Q: What does r²SCAN give for orthorhombic Y3RhPd2InSn2 [Amm2, #38]?
A: The worst-axis resistivity scaling figure of merit ρ0 × λ is 36.6 ×10⁻¹⁶ Ω m².

Task: estimate the r²SCAN result for cubic SrCaMgAg [F-43m, #216].
Answer: interband ε2 at 3 eV 5.1 and interband ε2 at 5 eV 2.1